Relaxed structures from a DFT study of O on P's site at the P core of the 90° Shockley partial in InP (F-43m)

They can include metastable forms and reference structures, such as a clean host or a free molecule. Learned potentials proposed many of the starting structures, and made any amorphous part.

The defect in the dipole's cell (In288OP287, net moment 1 μB), relaxed in r2SCAN:
576
Lattice="20.4103 -20.5032 0.021 22.9027 20.5032 -0.0398 0 0 16.707" pbc="T T T"
P 11.418 -10.675 0.016
P 25.875 -10.656 0.007
In 21.092 -9.824 0.007
In 28.28 -9.82 0.01
P 21.138 -7.263 0.009
P 28.306 -7.271 0.023
In 8.953 -6.375 0.012
In 23.548 -6.399 0.014
P 8.855 -3.816 0.013
In 18.945 -2.992 -0.002
P 19.355 -0.454 -0.005
In 8.179 0.417 0.043
P 22.069 2.989 -0.012
P 14.99 3.111 -0.011
In 17.375 3.901 -0.003
P 31.881 6.345 0.025
P 17.437 6.443 0.007
P 24.598 6.419 -0.012
In 12.661 7.24 -0.007
In 34.304 7.241 -0.017
In 19.83 7.284 -0.007
In 27.02 7.264 -0.01
P 12.656 9.772 0.022
P 19.838 9.834 -0.001
P 27.052 9.827 -0.014
In 15.036 10.647 0.027
In 22.233 10.695 -0.017
In 29.473 10.68 0
P 29.441 13.246 -0.021
P 22.178 13.253 -0.027
In 17.378 14.037 -0.017
In 24.581 14.106 -0.033
In 30.716 -6.451 0.072
P 30.785 -3.894 0.076
P 3.541 -0.441 0.054
In 31.863 3.758 0.086
P 14.994 13.194 0.068
In 33.203 -3.133 0.191
In 14.551 0.601 0.19
P 33.92 -0.645 0.871
In 12.033 0.603 1.486
P 35.991 -0.635 1.724
P 12.758 -3.724 1.935
In 12.676 -6.307 2.032
P 30.038 -0.499 1.981
In 25.387 0.439 1.986
In 40.839 0.444 2.024
P 11.423 3.045 2.022
In 28.17 3.804 2.045
In 6.752 3.899 2.035
In 9.064 7.285 2.04
P 20.81 16.646 2.02
In 23.202 17.509 2.028
P 22.84 20.058 2.036
P 17.621 -17.509 2.078
In 20.031 -16.65 2.088
P 19.912 -14.095 2.09
P 27.082 -14.061 2.075
In 15.028 -13.271 2.092
In 22.317 -13.24 2.092
P 15.038 -10.689 2.091
P 22.287 -10.684 2.093
P 29.449 -10.682 2.094
In 31.861 -9.905 2.117
In 10.216 -9.772 2.11
In 17.466 -9.827 2.096
In 24.687 -9.82 2.097
P 31.85 -7.375 2.143
P 17.522 -7.259 2.103
P 24.725 -7.266 2.098
P 10.234 -7.183 2.098
In 19.95 -6.407 2.1
In 27.127 -6.421 2.103
P 27.226 -3.864 2.088
P 5.218 -3.817 2.099
P 20.114 -3.846 2.099
In 36.505 -3.149 2.071
In 22.544 -2.972 2.08
In 29.622 -3.038 2.125
In 7.642 -2.924 2.137
In 15.288 -2.939 2.066
P 15.882 -0.441 2.124
P 22.942 -0.429 2.057
In 4.776 0.433 2.127
In 18.267 0.431 2.105
P 4.391 2.977 2.07
P 18.502 2.984 2.085
P 25.708 2.987 2.053
In 35.537 3.713 2.065
In 13.787 3.946 2.063
In 20.9 3.855 2.082
P 35.507 6.313 2.06
P 21.001 6.412 2.084
P 28.244 6.379 2.065
P 13.842 6.473 2.103
In 30.678 7.228 2.119
In 16.245 7.274 2.095
In 23.403 7.281 2.077
P 16.24 9.817 2.11
P 23.433 9.841 2.075
P 30.707 9.814 2.087
In 18.631 10.67 2.087
In 25.843 10.701 2.07
P 18.579 13.221 2.079
P 25.807 13.263 2.061
In 20.963 14.091 2.062
In 28.225 14.124 2.068
In 34.229 -6.54 2.218
P 33.03 2.873 2.229
P 7.237 -0.383 2.254
P 34.157 -4.005 2.355
In 32.35 0.397 2.618
P 12.32 -0.426 3.877
P 39.559 -0.438 4.045
In 28.829 0.429 4.017
In 37.071 0.421 3.974
In 11.639 -2.899 4.092
P 26.442 -0.437 4.126
In 1.13 0.433 4.145
P 14.921 2.984 4.137
P 36.846 2.968 4.135
P 7.88 3.107 4.146
In 39.284 3.834 4.12
In 24.508 3.853 4.148
In 10.267 3.954 4.122
P 10.257 6.489 4.132
In 27.034 7.282 4.145
In 24.57 14.095 4.147
P 24.422 16.651 4.125
In 19.634 17.525 4.112
P 21.227 -17.519 4.175
In 23.624 -16.656 4.181
P 16.276 -14.107 4.174
P 23.506 -14.104 4.181
In 18.696 -13.248 4.177
In 25.9 -13.245 4.179
P 11.424 -10.683 4.19
P 18.68 -10.687 4.179
P 25.856 -10.696 4.185
In 28.253 -9.866 4.185
In 13.838 -9.772 4.171
In 21.094 -9.83 4.182
P 21.147 -7.272 4.182
P 28.251 -7.328 4.194
P 13.868 -7.185 4.153
In 30.666 -6.592 4.228
In 16.321 -6.368 4.188
In 23.555 -6.403 4.186
In 9.03 -6.248 4.188
P 30.641 -4.072 4.184
P 37.703 -3.903 4.175
P 16.45 -3.802 4.196
P 23.693 -3.847 4.177
P 9.063 -3.638 4.194
In 3.926 -2.994 4.174
In 18.928 -2.972 4.191
In 26.098 -2.985 4.178
P 3.54 -0.448 4.173
P 19.351 -0.434 4.231
In 14.717 0.417 4.209
In 21.789 0.434 4.175
P 22.085 2.986 4.163
P 29.354 2.951 4.167
In 17.314 3.841 4.166
P 31.881 6.344 4.231
P 17.406 6.396 4.182
P 24.615 6.418 4.156
In 34.31 7.23 4.156
In 12.654 7.297 4.188
In 19.803 7.257 4.171
P 12.641 9.83 4.206
P 19.823 9.812 4.173
P 27.078 9.853 4.151
In 15.051 10.616 4.213
In 22.219 10.682 4.162
In 29.502 10.728 4.164
P 22.168 13.24 4.152
P 29.508 13.312 4.15
In 17.392 14.046 4.179
In 31.852 3.76 4.317
P 15.028 13.151 4.26
In 32.928 -3.123 4.443
In 8.351 0.594 4.374
P 32.253 -0.633 5.101
In 10.864 0.6 5.675
P 30.175 -0.623 5.924
P 36.12 -0.502 6.124
In 40.81 0.432 6.137
In 25.36 0.454 6.249
P 11.43 3.049 6.186
P 25.691 3.003 6.247
In 20.894 3.844 6.247
In 13.818 3.883 6.236
In 28.126 3.877 6.221
P 28.23 6.434 6.245
P 35.558 6.4 6.247
In 9.065 7.291 6.233
In 23.406 7.269 6.244
P 23.432 9.83 6.247
In 25.844 10.682 6.242
P 25.8 13.244 6.233
In 20.965 14.096 6.239
In 28.215 14.102 6.232
P 20.822 16.656 6.213
In 23.211 17.522 6.217
P 22.847 20.073 6.187
P 17.6 -17.517 6.253
In 20.016 -16.66 6.262
P 19.904 -14.102 6.269
P 27.084 -14.06 6.281
In 15.072 -13.225 6.264
In 22.312 -13.246 6.271
P 15.059 -10.656 6.255
P 22.283 -10.689 6.273
P 29.451 -10.67 6.278
In 31.855 -9.86 6.319
In 10.219 -9.77 6.275
In 17.487 -9.813 6.267
In 24.681 -9.821 6.27
P 17.543 -7.252 6.262
P 24.718 -7.27 6.277
P 31.841 -7.325 6.349
P 10.234 -7.181 6.274
In 19.971 -6.401 6.273
In 27.122 -6.438 6.287
In 12.675 -6.307 6.264
P 27.205 -3.887 6.276
P 5.197 -3.844 6.254
P 20.142 -3.845 6.271
P 12.747 -3.719 6.271
In 29.601 -3.119 6.261
In 22.582 -2.982 6.294
In 36.514 -3.049 6.252
In 7.613 -2.935 6.26
In 15.257 -2.921 6.304
P 7.012 -0.438 6.317
P 22.949 -0.436 6.264
In 4.633 0.434 6.288
In 18.124 0.436 6.309
P 4.384 2.988 6.255
P 18.483 2.98 6.257
In 35.633 3.835 6.268
In 6.755 3.897 6.262
P 13.827 6.436 6.268
P 21 6.404 6.255
In 16.23 7.25 6.275
In 30.667 7.265 6.294
P 16.239 9.794 6.3
P 30.703 9.841 6.26
In 18.63 10.653 6.264
P 18.588 13.203 6.261
In 34.234 -6.527 6.358
P 34.203 -3.986 6.43
P 15.658 -0.38 6.422
P 33.217 2.93 6.418
In 33.832 0.445 6.824
P 10.57 -0.443 8.051
In 37.35 0.396 8.163
In 29.13 0.48 8.154
In 13.848 -9.8 8.35
P 13.901 -7.228 8.328
P 37.671 -3.927 8.348
In 11.276 -2.919 8.263
P 19.356 -0.451 8.348
P 39.741 -0.455 8.271
P 26.655 -0.421 8.257
In 1.109 0.43 8.346
In 21.765 0.444 8.331
P 36.877 2.934 8.338
P 7.934 2.991 8.328
P 22.073 2.993 8.341
P 29.391 3.02 8.282
P 14.994 3.111 8.343
In 10.291 3.913 8.285
In 24.494 3.867 8.334
In 39.289 3.851 8.316
P 24.6 6.423 8.34
P 10.253 6.456 8.315
In 19.832 7.284 8.346
In 27.022 7.267 8.345
In 34.31 7.253 8.338
P 27.053 9.83 8.339
In 22.235 10.696 8.337
P 29.441 13.248 8.331
P 22.18 13.254 8.329
In 17.38 14.03 8.345
In 24.584 14.105 8.323
P 24.45 16.663 8.305
In 19.619 17.49 8.313
P 21.221 -17.518 8.351
In 23.616 -16.651 8.36
P 16.284 -14.09 8.357
P 23.515 -14.093 8.359
In 18.704 -13.234 8.36
In 25.897 -13.191 8.354
P 11.422 -10.665 8.369
P 18.686 -10.671 8.36
P 25.88 -10.644 8.359
In 21.103 -9.815 8.363
In 28.281 -9.795 8.361
P 21.163 -7.253 8.366
P 28.317 -7.248 8.375
In 8.953 -6.373 8.365
In 16.344 -6.397 8.353
In 23.578 -6.383 8.375
In 30.707 -6.369 8.42
P 8.854 -3.814 8.365
P 16.495 -3.842 8.35
P 23.787 -3.826 8.381
P 30.767 -3.82 8.39
In 3.959 -2.981 8.352
In 18.945 -2.989 8.356
In 26.24 -2.969 8.43
P 3.543 -0.439 8.409
In 8.18 0.422 8.397
In 17.378 3.903 8.35
P 17.439 6.445 8.362
P 31.888 6.368 8.38
In 12.646 7.292 8.355
P 12.626 9.836 8.395
P 19.84 9.834 8.353
In 15.037 10.625 8.387
In 29.473 10.683 8.352
P 15 13.165 8.43
In 14.551 0.602 8.544
In 31.873 3.786 8.452
In 33.191 -3.131 8.594
P 33.911 -0.637 9.251
In 12.034 0.606 9.838
P 35.989 -0.642 10.08
P 12.755 -3.722 10.287
P 30.049 -0.427 10.301
In 25.39 0.448 10.335
P 17.627 -17.505 10.434
In 20.036 -16.643 10.442
P 19.92 -14.088 10.445
P 27.088 -14.049 10.429
In 15.033 -13.264 10.446
In 22.326 -13.228 10.447
P 15.043 -10.684 10.444
P 22.306 -10.67 10.448
P 29.449 -10.658 10.447
In 17.471 -9.822 10.449
In 19.958 -6.402 10.45
In 12.676 -6.305 10.384
In 22.555 -2.972 10.434
In 15.283 -2.939 10.416
P 22.945 -0.425 10.409
In 40.843 0.447 10.384
P 4.395 2.983 10.423
P 11.424 3.048 10.373
P 18.504 2.987 10.438
P 25.712 2.996 10.41
In 35.543 3.725 10.423
In 28.173 3.82 10.418
In 6.755 3.909 10.389
In 20.902 3.858 10.434
In 13.786 3.955 10.41
P 35.512 6.324 10.414
P 21.004 6.414 10.437
P 28.244 6.392 10.428
P 13.841 6.483 10.445
In 9.067 7.305 10.396
In 23.407 7.282 10.432
P 23.436 9.841 10.428
P 30.707 9.823 10.441
In 18.632 10.666 10.443
In 25.846 10.699 10.427
P 18.58 13.216 10.44
P 25.81 13.261 10.416
In 20.963 14.088 10.421
In 28.226 14.124 10.423
P 20.827 16.644 10.401
In 23.214 17.511 10.393
P 22.844 20.06 10.391
In 10.217 -9.768 10.463
In 24.708 -9.796 10.454
In 31.832 -9.799 10.495
P 17.528 -7.255 10.455
P 10.234 -7.179 10.451
P 24.77 -7.239 10.455
In 27.171 -6.352 10.463
P 5.22 -3.817 10.453
P 20.121 -3.842 10.453
P 27.493 -3.817 10.491
In 36.465 -3.159 10.459
In 7.643 -2.923 10.49
P 15.883 -0.442 10.475
In 4.778 0.437 10.481
In 18.267 0.434 10.457
In 30.678 7.239 10.474
In 16.247 7.272 10.452
P 16.241 9.814 10.474
P 31.791 -7.246 10.557
In 34.222 -6.551 10.562
P 7.237 -0.381 10.607
P 33.043 2.891 10.587
P 34.118 -4.04 10.738
In 30.024 -3.015 10.724
In 32.329 0.429 10.999
P 12.319 -0.426 12.228
In 28.821 0.411 12.349
In 37.059 0.418 12.323
In 11.638 -2.898 12.445
P 39.552 -0.436 12.397
P 21.232 -17.514 12.529
In 23.629 -16.649 12.534
P 16.278 -14.105 12.528
P 23.515 -14.095 12.535
In 18.698 -13.246 12.53
In 25.908 -13.229 12.532
P 11.423 -10.681 12.543
P 18.684 -10.685 12.531
P 25.876 -10.677 12.541
In 13.837 -9.771 12.523
In 21.099 -9.827 12.533
In 28.274 -9.832 12.543
P 21.154 -7.268 12.532
P 13.867 -7.184 12.505
In 16.319 -6.368 12.537
In 23.562 -6.397 12.528
In 9.03 -6.248 12.543
P 37.681 -3.908 12.545
P 16.442 -3.802 12.546
P 23.731 -3.843 12.516
P 9.064 -3.638 12.548
In 3.933 -2.993 12.531
In 18.915 -2.969 12.533
In 26.156 -3.005 12.475
P 3.542 -0.447 12.525
P 26.434 -0.445 12.473
In 1.133 0.437 12.5
In 21.788 0.438 12.523
P 29.357 2.936 12.534
P 14.923 2.982 12.48
P 22.085 2.989 12.517
P 36.849 2.967 12.489
P 7.881 3.108 12.498
In 17.315 3.84 12.519
In 39.285 3.836 12.475
In 24.507 3.856 12.502
In 10.267 3.955 12.473
P 17.408 6.395 12.538
P 24.615 6.42 12.512
P 10.257 6.491 12.483
In 34.309 7.232 12.509
In 12.652 7.306 12.527
In 19.804 7.255 12.525
In 27.037 7.279 12.512
P 12.637 9.84 12.54
P 19.826 9.809 12.527
P 27.079 9.85 12.51
In 22.221 10.679 12.517
In 29.502 10.729 12.521
P 22.171 13.237 12.507
P 29.508 13.312 12.505
In 17.375 14.042 12.531
In 24.572 14.094 12.502
P 24.431 16.651 12.486
In 19.612 17.526 12.474
P 28.272 -7.286 12.56
In 32.407 -3.248 12.567
P 19.35 -0.433 12.583
In 14.717 0.415 12.558
P 31.879 6.351 12.585
In 15.047 10.628 12.573
P 15.011 13.158 12.622
In 30.66 -6.489 12.733
In 8.351 0.595 12.727
In 31.848 3.768 12.668
O 30.768 -4.462 13.282
P 32.197 -0.711 13.453
In 10.863 0.599 14.027
P 30.122 -0.753 14.241
P 36.098 -0.502 14.47
In 40.805 0.43 14.488
P 11.43 3.047 14.537
P 22.843 20.074 14.538
P 17.599 -17.519 14.606
In 20.015 -16.662 14.615
P 19.902 -14.105 14.622
P 27.082 -14.064 14.633
In 22.31 -13.251 14.624
In 15.067 -13.229 14.616
P 15.055 -10.659 14.607
P 22.277 -10.695 14.626
P 29.453 -10.68 14.631
In 10.218 -9.774 14.63
In 17.483 -9.816 14.617
In 24.676 -9.835 14.624
P 17.537 -7.254 14.612
P 24.692 -7.286 14.631
P 10.233 -7.184 14.628
In 27.091 -6.472 14.646
In 19.965 -6.404 14.617
In 12.674 -6.308 14.617
P 27.212 -3.929 14.596
P 34.002 -3.926 14.616
P 5.201 -3.845 14.61
P 20.126 -3.847 14.609
P 12.745 -3.72 14.624
In 29.641 -3.294 14.606
In 36.362 -3.07 14.555
In 22.559 -2.98 14.604
In 7.615 -2.937 14.615
P 22.943 -0.436 14.612
In 4.633 0.433 14.641
In 25.354 0.454 14.587
P 4.384 2.987 14.608
P 18.482 2.979 14.611
P 25.688 3 14.601
In 20.891 3.843 14.601
In 28.132 3.848 14.588
In 35.624 3.827 14.617
In 6.755 3.894 14.615
In 13.821 3.874 14.579
P 13.831 6.424 14.599
P 20.999 6.403 14.61
P 28.232 6.411 14.608
P 35.553 6.393 14.598
In 9.064 7.283 14.585
In 16.229 7.253 14.628
In 23.404 7.268 14.599
P 23.432 9.829 14.602
P 30.701 9.837 14.616
In 18.631 10.654 14.616
In 25.844 10.682 14.597
P 18.585 13.203 14.61
P 25.801 13.244 14.587
In 20.961 14.095 14.59
In 28.216 14.101 14.587
P 20.819 16.654 14.562
In 23.207 17.523 14.57
In 31.868 -9.909 14.678
P 31.879 -7.392 14.74
In 34.222 -6.455 14.714
In 15.255 -2.921 14.657
P 7.012 -0.44 14.669
In 18.123 0.435 14.661
In 30.664 7.26 14.65
P 16.239 9.798 14.654
P 15.656 -0.38 14.774
P 33.208 2.914 14.757
In 33.793 0.414 15.134
P 10.572 -0.445 16.404
In 29.126 0.375 16.483
In 37.337 0.394 16.501
P 37.621 -3.922 16.635
In 11.278 -2.92 16.618
P 39.729 -0.454 16.62
P 26.628 -0.441 16.606
P 29.392 2.932 16.638
In 10.289 3.903 16.638
In 19.579 17.488 16.637
P 21.219 -17.522 16.705
In 23.614 -16.656 16.714
P 16.278 -14.094 16.709
P 23.511 -14.099 16.713
In 18.698 -13.24 16.712
In 25.894 -13.202 16.708
P 18.676 -10.678 16.712
In 13.844 -9.806 16.703
P 13.898 -7.233 16.682
In 16.341 -6.4 16.706
P 16.493 -3.843 16.703
P 23.719 -3.839 16.7
In 3.958 -2.982 16.705
In 26.137 -2.972 16.684
In 1.107 0.427 16.698
In 21.764 0.44 16.683
P 36.872 2.932 16.685
P 7.931 2.985 16.68
In 39.283 3.848 16.667
In 24.49 3.863 16.686
P 10.254 6.444 16.665
P 24.448 16.663 16.655
